Calculated properties

La2PtPd in R-3m, No. 166 by PBEsol => Debye temperature (elastic) 184.5 K